Computed values

Compound & Symmetry & Case & Method & Remark & ω_max(Γ) [cm^-1] \\
\hline
Mg₂SSe & #166 & (0001) in-plane biaxial strain of +0.5% & PET-OMAD-S+D3(BJ) (machine-learned potential) & without LO-TO splitting & 347 \\
MgCd₂S₃ & #164 & (0001) in-plane biaxial strain of +1.5% & r²SCAN & without LO-TO splitting & 313 \\
B11 TiAu & P4/nmm & +2.4% uniaxial strain along [001], other dimensions held & HISS & without LO-TO splitting & 316 \\
BaSrPt2Ge6 & Amm2 & -1.5% uniaxial strain along [001], other dimensions held & PBEsol & without LO-TO splitting & 243 \\
Zr₃TiN₂ & #38 & - & PBEsol & without LO-TO splitting & 567 \\
K₂SeI₄ & #139 & - & PET-MAD-S 1.6+D3(BJ) (machine-learned potential) & without LO-TO splitting & 147 \\
PbMnF₆ & #148 & - & HSE06 & without LO-TO splitting & 615 \\
Ba₂SbNbO₆ & #12 & - & PBEsol & without LO-TO splitting & 722 \\
BaSrAg2S2Se & Cm & - & PBEsol & without LO-TO splitting & 264 \\
HfTa & #227 & - & PET-OMAD-S (machine-learned potential) & without LO-TO splitting & 141 \\
anti-CdCl2-type diyttrium carbide & - & +3% [112̄0]/[11̄00] shear strain & PBEsol & without LO-TO splitting & 402 \\
Cu₄Ni₂Sn₃Sb₃ & #155 & - & PBEsol & without LO-TO splitting & 249 \\
Ga₂AlBP₄ & #38 & -4.5% axial strain along [010] at fixed cross-section & r²SCAN & without LO-TO splitting & 671 \\
La₂Ni₃Ga & #187 & - & SevenNet-l3i5 (machine-learned potential) & without LO-TO splitting & 226 \\
SbAsV₂O₈ & #3 & - & PET-MAD-S 1.6 (machine-learned potential) & without LO-TO splitting & 912 \\
ZrPtCuAl & #216 & - & r²SCAN & without LO-TO splitting & 253 \\
Sn₂SiS₂Se₄ & #156 & - & HSE06+D3 & without LO-TO splitting & 468 \\
AlPSiS & P3m1 & - & rVV10 & without LO-TO splitting & 509 \\
stannite-type Cu₂HgSnTe₄ & - & - & r²SCAN & without LO-TO splitting & 186 \\
Ti₄NbMo₃C₄ & #160 & - & PBEsol & without LO-TO splitting & 703 \\
GeIBr₂ & #12 & - & optB88-vdW & without LO-TO splitting & 290 \\
VPd2Pt & P4/mmm & -1.6% biaxial strain in the (100) plane & HSE06 & without LO-TO splitting & 226 \\
Zn₃TiRh₄ & #123 & - & PBEsol & without LO-TO splitting & 275 \\
SrNbOsGa & #216 & - & HSE06 & without LO-TO splitting & 219 \\